DFT-r2SCAN run on Ta2Ru in I4/mmm finished: D(E) averaged from about 0.2 eV below to about 0.2 eV above EF = 0.879 states/eV per atom, ⟨vF⟩ = 3.825 10⁵ m/s, free-carrier plasma energy averaged over all directions = 5.720 eV, basal-plane Drude plasma energy ħω_p = 6.134 eV, free-carrier plasma energy in the c direction = 4.785 eV, orientationally averaged ρλ figure of merit = 8.703 10⁻¹⁶ Ω m²
DFT-r2SCAN run on ScTi3 in Cmcm finished: D(E) averaged from about 0.2 eV below to about 0.2 eV above EF = 0.823 states/eV per atom
DFT-HSE06 run on SrMgAu2Al2 in P-3m1 finished: D(E) averaged from about 0.2 eV below to about 0.2 eV above EF = 0.288 states/eV per atom
r²SCAN+rVV10 run on TaRuCo in P63/mmc, at a pressure of 6 GPa finished: D(E) averaged from about 0.2 eV below to about 0.2 eV above EF = 0.591 states/eV per atom
OFR2 run on dinickel boride in I4/mcm, uniaxial strain ∥ [001]: +2.4% finished: D(E) averaged from about 0.2 eV below to about 0.2 eV above EF = 0.583 states/eV per atom, ΔE vs. the undeformed cell = 4.102 meV atom⁻¹, uniaxial stress (+ tensile, − compressive) = 6.585 GPa
N12 run on V2In in I4/mmm, -1% biaxial strain in the (001) plane finished: D(E) averaged from about 0.2 eV below to about 0.2 eV above EF = 0.710 states/eV per atom, ⟨vF⟩ = 3.474 10⁵ m/s, ΔE vs. the undeformed cell = 2.590 meV atom⁻¹, avg. in-plane stress (+ = tension) = -2.508 GPa
DFT-HSE06 run on TaAu in P4/mmm finished: D(E) averaged from about 0.2 eV below to about 0.2 eV above EF = 0.517 states/eV per atom, ⟨vF⟩ = 7.811 10⁵ m/s
rev-vdW-DF2 run on Zr5Te in C2/m finished: D(E) averaged from about 0.2 eV below to about 0.2 eV above EF = 1.057 states/eV per atom